{"compound": "gaseous CuCl", "system": "10 Pa in a N2 background of 100 Pa", "method": "unimolecular rate theory on CCSD(T)//PBE0-D3(BJ)", "remark": "the same calculation in ωB97M-V missed its lab check on main-group rates; the vapour is mostly oligomers, which may decompose faster; faster routes may be missing; the program warned about an electronic state", "upper bound on the total one-step unimolecular decomposition rate through monomers, as log10(k/s⁻¹), at 100 °C": -60.5, "upper bound on the total one-step unimolecular decomposition rate through monomers, as log10(k/s⁻¹), at 200 °C": -44.6, "upper bound on the total one-step unimolecular decomposition rate through monomers, as log10(k/s⁻¹), at 300 °C": -34.3, "upper bound on the total one-step unimolecular decomposition rate through monomers, as log10(k/s⁻¹), at 400 °C": -27.0}